tetragonal distrontium zinc disilicate (P-42$_1$m), Li$_\text{Zn}$, Δμ at the growth limit of lowest defect ΔH$_f$
functional: r²SCAN with HSE06 band edges
remark: further charges may be stable
defect formation energy at mid-gap: 0.06 eV

orthorhombic Ga$_5$As$_3$S$_3$ (Pmm2), S$_\text{Ga}$, 2h position, fractional coordinates 0.5, 0.17, 0.5, optimal growth conditions for forming this defect
functional: r²SCAN with HSE06 band edges
defect formation energy at mid-gap: 2.74 eV

monoclinic Zr$_2$O(AsO$_4$)$_2$ (C2/m), (20-1)-oriented surface, top layer O, then O and As
functional: r²SCAN
surface energy σ: 0.61 J/m^2

Sr2ZnO3 (Pnma), neutral Zn vacancy, Zn-rich
functional: r²SCAN
E$_f$: 4.98 eV